Calculations on the (11-20) surface of In3Ga2P2As3 (space group R3m) (6.2 Å film) with r²SCAN yield an ionization energy of 5.31 eV. Calculations on Mg8S6TeSe (space group No. 6) with r2SCAN+D3(BJ) yield a volume per atom of 23.9 Å³ per atom. Calculations on a F dopant on an O site (F(O)) (next to 4 Mg and 2 Zn) in ordered Mg0.5Zn0.5O (space group No. 123) (1 of 16 replaced) with GGA-PBEsol yield a unit-cell parameter a of 3.022 Å, a unit-cell edge length c of 4.300 Å, an average distance from the dopant site to its 6 nearest neighbors of 2.238 Å and a volume change per atom of 2.722 %. Calculations on the ordered Zr0.5Ti0.5C (11-20) surface (space group No. 166) (6.4 Å slab) with GGA-PBEsol (remark: doubtful) yield a density of states N(E) averaged over approximately E_F ± 0.2 eV of 0.211 states/eV per atom. With GGA-PBE, we obtain for Cl substituting for Te in ZnTe (space group F-43m) (1 in 16) a unit-cell parameter a of 6.191 Å, an average distance from the dopant site to its 4 nearest neighbors of 2.757 Å and a volume change per atom of 0.574 %. Calculations on the Be2Co4GaGe (11-20) surface (space group No. 166) (3.8 Å slab) with GGA-PBEsol yield a mean nearest-neighbour distance of 2.289 Å, a height difference between the highest and lowest nuclei in the film of 2.530 Å and a minimum nearest-neighbour distance of 2.225 Å. With LDA, we obtain for Si substituting for P in InPS4 (space group I-4) (1 in 5) a substitution energy E_sub of 0.01 eV. With PET-OMat-S (machine-learned potential), we obtain for Ti2CSi (space group Pmn21) (remark: without LO-TO splitting) a top zone-centre optical mode of 533 1/cm.